Calculated properties

HSE06 on r2SCAN geometries gives an O atom (bonded to 3 In, 1 Ga and 1 Zn at 2.09 to 2.29 Å) in amorphous oxide with a metal composition of In:Ga:Zn = 3:1:1 (undefected host, quenched structure no. 7) (remark: such values missed their lab check; a learned potential made the glass) a ¹⁷O quadrupole coupling constant (C_Q) of 1.45 MHz. r2SCAN on HSE06 geometries predicts that the C-O pair (C_N–O_N) in Si₂N₂O (disilicon dinitride oxide) (Cmc2₁) (charge +1, spin 1/2, about C1 symmetry, nucleus: C with 3 Si at 1.79 to 1.82 Å, part of the defect and with the most spin) has a spin density integrated over the atom's Voronoi cell of 0.785 electrons. RPBE//rev-vdW-DF2 gives the reaction Cu(Cp)* → Cu(cyclo[CCHCHCHCH])* + H* on Al/Cu-terminated η2-CuAl(001) (axes b < c < a) an activation energy from the adsorbed reactant of 1.49 eV. PBEsol ΔSCF on r2SCAN+rVV10 geometries gives a Cl atom (bonded to Al; accepting an H bond from O) of intact adsorbed AlMe2Cl on OH-terminated anatase TiO₂(001) (4.7 terminal OH nm⁻²) (surface coverage 0.78 nm⁻²) (remark: its lab check passed, but had no case like this; the real surface's full reconstruction is left out; at best metastable, as a reacted form is lower) a Cl 2p3/2 binding energy (referenced to the vacuum level of the adsorbate-free surface, calibrated to one measured line) of 203.78 eV. DD-PBE0 on HSE06 geometries gives the C-P pair (C_P–P_In) in zinc-blende indium phosphide (charge 0, spin 1/2, about Cs symmetry, nucleus: In with 4 P at 2.56 to 2.58 Å, 2.58 Å from the atom with the most spin) a spin density integrated over the atom's Voronoi cell of 0.039 electrons. HSE06 on r2SCAN+rVV10 geometries predicts that Hf-doped wurtzite Zn₀.₆₇Mg₀.₃₃O with Hf on 4.17% of cation sites and charge-compensating vacancies on 4.17% of cation sites (zero pressure, single Zn₂₈Mg₁₆Hf₂O₄₈ SQS realization, lowest switching path found with all atoms free to move independently, 48 f.u.) has a calculated energy gap (at the transition state) of 3.5 eV. PBEsol gives Cl adatom on clean wz-ZnO(10-10), single-adatom limit (remark: the same calculation in r2SCAN+rVV10 missed its lab check on barriers) an adatom migration barrier for hopping in the most favorable direction of 0.278 eV and a hopping diffusion barrier along the second easiest direction of 1.172 eV. binary-encounter-Bethe (BEB) theory on G0W0 levels//ωB97X-D3(BJ) gives gaseous Ti(SH)4 (name: tetrakis(sulfanyl)titanium) (remark: not checked against measurements) a total electron-impact ionization cross section at 70 eV of 20.7 Å², a total electron-impact ionization cross section at 100 eV of 19.4 Å², a total electron-impact ionization cross section at 200 eV of 14.7 Å², a total electron-impact ionization cross section at 500 eV of 8.28 Å² and a total electron-impact ionization cross section at 1000 eV of 4.94 Å². LAK with a full core hole on r2SCAN geometries predicts that an O atom (of a hydroxyl; neighbours In at 2.20 Å (which has 5 O), Zn at 2.26 Å (5 O), In at 2.40 Å (6 O); H at 1.005 Å; 1.0 Å from the defect) at interstitial H (charge +1; as a hydroxyl; nearest metals In at 2.5 Å, In at 2.6 Å, Ga at 2.6 Å, Zn at 2.7 Å and In at 2.7 Å) in amorphous oxide with a metal composition of In:Ga:Zn = 2:1:3 (convolved with a 1 eV broadening function, energies calibrated on the observed peak of ZnO) (remark: not checked against measurements; a learned potential made the glass) has an O K-edge absorption cross section at the 1st of 2 peaks of 0.78 Mb and an oxygen K-edge photoabsorption cross section at peak 2 of 2 of 1.49 Mb. r2SCAN on r2SCAN+rVV10 geometries predicts that a C atom (bonded to 3 H and C) of intact adsorbed Pt(MeCp)Me3 on bare W(110) (coverage 0.88 per nm²) (remark: partly dissociated, with a bond stretched by over 18%; at best metastable, as a reacted form is lower) has a ground-state q_Bader(C) of 0.03 e, a final-state partial charge on C from Bader analysis, including the charge of the core hole of -1.14 e and a Bader electrons gained by the adsorbate upon core-hole creation (overestimates the charge transfer) of 0.64. rev-vdW-DF2 gives CH₃OH* → CH₃* + OH* on the Ru(10-15) surface with 1.8 (Cp) nm⁻² preadsorbed (slab cell with a surface area of 1.69 nm²) (remark: not checked against measurements) a reaction energy at infinite separation of the adsorbed species of -1.68 eV. HSE06 predicts that an Y-on-La substitution (Y_La) in hexagonal lanthana (P-3m1) (charge -1, spin 1/2, about Cs symmetry, nucleus: La with 7 O at 2.32 to 2.75 Å, 3.87 Å from the atom with the most spin) (remark: the defect's images may have set the spin's place) has a spin density integrated over the atom's Voronoi cell of 0.006 electrons, a d-projected spin magnetization within the atom's PAW sphere of 0.003 electrons and a f-electron spin density integrated over the atomic PAW sphere of 0.002 electrons. HSE06 on r2SCAN geometries gives an H atom (of a hydroxyl; nearest O at 0.971 and 2.31 Å; its O has Zn at 1.99 Å (which has 4 O), Zn at 1.99 Å (4 O), In at 2.49 Å (4 O)) at interstitial H (charge -1; as a hydroxyl; nearest metals Zn at 2.4 Å, Zn at 2.4 Å, In at 2.6 Å, In at 2.7 Å and Ga at 3.1 Å) in amorphous oxide with a metal composition of In:Ga:Zn = 5:1:6 (remark: such values missed their lab check, which had only other elements; a learned potential made the glass; it may ionize in a larger cell; metals trap two of the electrons, and in HSE06 such forms are almost never as stable as charge +1) a nuclear quadrupole coupling constant C_Q of ²H of 0.288 MHz and an EFG asymmetry parameter η of 0.07. G0W0@ωB97X-D3(BJ)//ωB97X-D3(BJ) gives gaseous SiF2(OiPr) (name: difluoro(isopropoxo)silicon) (remark: not checked against measurements) a BE of occupied level 7 (levels counted from the highest, degeneracies grouped) of 14.2 eV, a BE of occupied level 8 (levels counted from the highest, degeneracies grouped) of 14.3 eV, a BE of occupied level 9 (levels counted from the highest, degeneracies grouped) of 15.4 eV, a BE of occupied level 10 (levels counted from the highest, degeneracies grouped) of 15.6 eV, a BE of occupied level 11 (levels counted from the highest, degeneracies grouped) of 15.7 eV and a BE of occupied level 12 (levels counted from the highest, degeneracies grouped) of 16.2 eV. r2SCAN ΔSCF on r2SCAN+rVV10 geometries predicts that a surface Pd atom (bonded to 9 Pd, and to Si of the adsorbate; level with the adsorbate-free surface's top heavy atom) beside the adsorbed product of the step SiH4 → SiH3* + H* on bare Pd(111) (coverage 0.95 per nm²) (remark: its lab check passed, but had no case like this; the product may have lower forms) has a Pd 3d5/2 core-level binding energy relative to EF (calibrated against one experimental peak) of 335.82 eV, a Pd 3d5/2 core-level shift with respect to the substrate line of 0.73 eV, a Pd 3d5/2 XPS shift due to initial-state effects, measured from the substrate's own peak of 0.20 eV and a final-state contribution to the Pd 3d5/2 core-level shift relative to the substrate peak of 0.53 eV. HSE06 gives near-interface N_O in an a-Al₂O₃/a-InGaZn₄O₇ stack (at a depth of 6.4 Å in amorphous InGaZn₄O₇ from interface 1, with 1 Ga, 1 In and 2 Zn nearest neighbors) (remark: one site in one model; includes a wider rearrangement of the stack; this method missed its lab check) a defect effective U parameter centered on charge state +1 of 0.57 eV and a defect effective U parameter centered on charge state 0 of -1.12 eV. r2SCAN+rVV10 predicts that beryllium-doped HfO₂ in the polar Pca2_1 phase, Be on 3.12% of cation sites with compensating V_O on 1.56% of O sites ((111) film, +2% biaxial strain, Hf₃₁BeO₆₃ SQS cell, homogeneous polarization switching with polar and spacer layers interchanged) (remark: another path to the same state is lower) has a volume per cation site (TS) of 35.58 Å³ and a calculated energy gap (at the transition state) of 4.3 eV. harmonic transition-state theory on optB88-vdW//rev-vdW-DF2 predicts that SiH₃Cl* dissociation to SiH₂Cl* and H* on the Ni/Si-terminated NiSi(111) surface at a preadsorbed Ni coverage of 7.8 nm⁻² (slab cell with a surface area of 1.16 nm²) (remark: the same calculation in rev-vdW-DF2 missed its lab check on clean surfaces' barriers; an adsorbed state may be short-lived; it may split as it lands; the saddle is mainly another motion than the bond's breaking) has a log10 of the forward rate coefficient in s⁻¹ at 200 °C of 13.0, a log10 of the forward rate coefficient in s⁻¹ at 300 °C of 13.1 and a log10 of the forward rate coefficient in s⁻¹ at 400 °C of 13.1. rev-vdW-DF2//r2SCAN+rVV10 predicts that the etch step (*Ge)2(*GeH)Ge(SH) + HCl(g) → (*Ge)(*GeH)GeCl(SH) + *GeH (HCl breaking the Ge-Ge back bond) on SH/H-terminated Ge(100)-(2×1), one SH and one H per dimer, with the SH groups all on one side of the row (the site Ge atom begins bonded to S at 2.26 Å and to Ge at 2.45, 2.46, 2.50 Å, 1.28 nm² lateral cell) (remark: r2SCAN+rVV10 missed its lab check on barriers; a lower path may exist) has a ΔE‡ relative to the adsorbed state of 1.23 eV, an energy of the transition state relative to the isolated reactants of 0.95 eV, a backward reaction barrier of 0.57 eV and an overall activation energy, taken as the largest climb from any state to a later one of 1.23 eV. HSE06 on r2SCAN geometries gives the recoil ejection of NH from the surface of initially bare β-Si3N4(10-10), then modified (added HF: 0.8 per nm²) (NH recoiling as a unit along the outward normal, bound to the surface by 2 N–Si bonds, its N initially 2.06 Å below the uppermost atom, 1.32 nm² supercell at 0 K) (remark: not checked against measurements) a frozen-fragment dissociation energy for loss of neutral NH of 7.01 eV. r2SCAN+rVV10 gives the band of the antisymmetric C-H stretch of CH3 bonded to C (4 modes per cell) at the reacting site before the step O-AlMe(OiPr)* + H2O → O-Al(OH)(OiPr)* + CH4 (earlier: AlMe2(OiPr) monomer binds at O-H and loses Me as CH4) on amorphous InGaZnO4 with 6.9 OH per nm² (1.2 nm² cell) (remark: such values missed their lab check in r2SCAN+rVV10; one small patch, and a learned potential made the glass) an intensity-weighted mean harmonic frequency of 3095 cm⁻¹, a Morse-corrected vibrational frequency of 2968 cm⁻¹ and an ω_harm (D in place of H) of 2292 cm⁻¹. r2SCAN ΔSCF gives an In atom (neighbours O at 2.15, 2.18, 2.19, 2.20, 2.22 and 2.41 Å; nearest metal In at 3.09 Å) in amorphous oxide with a metal composition of In:Ga:Zn = 2:1:2 (undefected host, quenched structure no. 7) (remark: not checked against measurements; a learned potential made the glass) an EB(In 3d) − ⟨EB(In 3d, defect-free film)⟩ of 0.33 eV. r2SCAN+rVV10 gives the band of the antisymmetric deformation of CH3 bonded to Si (2 modes per cell) at the reacting site before the step F* + SiMe3* → SiMe3F (earlier: SiMe3F dissociates at its bond to F) on bare Mo(110) (1.1 nm² cell) (remark: such values missed their lab check in r2SCAN+rVV10) a harmonic vibrational frequency of the band's lowest mode of 1427 cm⁻¹ and a maximum harmonic wavenumber among the band's modes of 1441 cm⁻¹. harmonic transition-state theory on optB88-vdW//rev-vdW-DF2 predicts that the reaction Al(C2H5)(hfac)* → Al(hfac)* + C2H5* on Al/Cu-terminated θ-CuAl2(101) (hfac: hexafluoroacetylacetonate) (remark: the same calculation in rev-vdW-DF2 missed its lab check on barriers) has a log10 of the forward rate coefficient in s⁻¹ at 200 °C of 3.5, a log10 of the forward rate coefficient in s⁻¹ at 300 °C of 5.1, a log10 of the forward rate coefficient in s⁻¹ at 400 °C of 6.2 and a log10(k_rev/s⁻¹) at 300 °C, per site at unit coverages of 10.4.